DFT results

Ba2SH2 (space group I4/mmm) was studied in vdW-DF3-opt2, where its highest zone-centre vibration of the computed cell equals 920.6 cm⁻¹.